DFT results

crystal, system, functional, remark, result
clean Si-Co-Si trilayer-terminated CoSi2(111), "surface Co atom (bonded to 7 Si, and to Si of the adsorbate; 0.5 Å below the adsorbate-free surface's top heavy atom; one of 2 alike) beside reacted Si2H6 (split into SiH3 (on Co) and SiH3 (on Co and Si)), surface concentration Γ = 0.91 nm⁻²", r2SCAN ΔSCF on r2SCAN+rVV10 geometries, "its lab check passed, but had no case like this; other products may be lower", Co 2p3/2 core-level shift with respect to the substrate line 0.01 eV; initial-state contribution to the Co 2p3/2 core-level shift relative to the substrate peak 0.11 eV; final-state (screening) contribution to the Co 2p3/2 binding energy shift from the substrate line -0.10 eV
bare Co(0001), "surface Co atom (bonded to 9 Co, and to Ga of the adsorbate; level with the adsorbate-free surface's top heavy atom; one of 3 alike) beside reacted GaEt3 (split into C4H10Ga (on Co) and C2H5 (on Co)), coverage 1.19 per nm²", RPBE ΔSCF on r2SCAN+rVV10 geometries, "its lab check passed, but had no case like this; other products may be lower; about the mean of a spin-split line", Co 2p3/2 core-level shift with respect to the substrate line -0.14 eV
"TiSi2(001) (Strukturbericht C54, clean surface)", "Co atom (bonded to H and 2 C, and to 2 Si and Ti of the surface) of intact adsorbed CoCp2, surface concentration Γ = 0.64 nm⁻²", r2SCAN ΔSCF on r2SCAN+rVV10 geometries, "not checked against measurements; the thin slab distorts; the surface is metastable, as it has a lower form; partly dissociated, with a bond stretched by over 18%; less sure for a transition metal in a compound", "core-level Co 2p3/2 binding-energy shift (relative to Co bonded to 7 C in gaseous CoCp(CO)2, after adding the adsorbate-free surface's work function) -4.62 eV; initial-state part of the Co 2p3/2 shift (relative to Co bonded to 7 C in gaseous CoCp(CO)2, after adding the adsorbate-free surface's work function) -1.41 eV; final-state (screening) part of the Co 2p3/2 shift (relative to Co bonded to 7 C in gaseous CoCp(CO)2, after adding the adsorbate-free surface's work function) -3.21 eV"